Computed values

VMnPt₄Al₂ in P4mm; DFT (PBEsol); net magnetic moment μ: 0.00 μB per atom